Computed values

DD-PBE0 on HSE06 geometries run on InGaZnO4 [P2/m], Al on Ga's site next to interstitial O, Ga and Zn ordered in rows, charge +1, spin 1/2, about Cs symmetry, nucleus: Ga with 5 O at 1.89 to 2.06 Å, 4.28 Å from the atom with the most spin finished: quadrupole coupling eQVzz/h of ⁶⁹Ga = 14.2 MHz, net spin on the atom (in its Voronoi cell) = 0.000 electrons